We ran r2SCAN+rVV10 on tetragonal Hf₀.₅Zr₀.₅O₂:Ge,Ti (P42/nmc, 3.12% Ge and 3.12% Ti relative to all cations) (σ = 0, single SQS configuration, Hf₁₅Zr₁₅GeTiO₆₄) and found that its mean bond length around O is 2.108 Å.